DFT results

Crystal & Space group & System & Method & Remark & Result \\
\hline
TlSbSTe & Pmm2 & - & DFT (LDA) & doubtful: it includes the strain energy of another functional's geometry & energy of formation -0.09 eV per atom \\
ScBa$_2$NbO$_6$ & P4/mmm, No. 123 & +0.8% biaxial strain in the (001) plane & DFT-r2SCAN & - & lattice constant a 4.149 Å; lattice constant c 8.265 Å; density 5.935 g/cm³; mean distance to the nearest neighbour 2.181 Å; shortest distance from Sc to its first shell of neighbours 2.074 Å; longest distance from Sc to its first shell of neighbours 2.200 Å \\
SnGeO4 & P2/c & -1% biaxial strain in the (001) plane & WC & - & mean electron mass 0.17 electron masses \\
WSSe & P$\bar{3}$m1, No. 164 & - & optB88-vdW & - & shear modulus (Hill average) 35.52 GPa; Young's modulus (Hill average) 87.20 GPa; elastic constant C11 207.0 GPa; elastic constant C12 46.69 GPa; elastic constant C13 11.37 GPa \\
2H-SiGe & - & -1.2% uniaxial strain along [0001] & Tersoff (force field) & - & energy relative to the unstrained cell 1.587 meV/atom; uniaxial stress, positive in tension -1.998 GPa \\
LaNbSe$_4$ & P$\bar{4}$m2, No. 115 & - & DFT-PBEsol & - & energy of formation -0.94 eV per atom \\
SnPt$_2$S$_6$ & P$\bar{3}$1m, No. 162 & +1% biaxial strain in the (0001) plane & GLLB-SC & - & hole mass (harmonic mean over directions) 0.735 m_e \\
indium metal (In) & I$\bar{4}$3d, No. 220 & - & rSCAN & - & density of states within about 0.2 eV of the Fermi level 0.483 states/eV per atom \\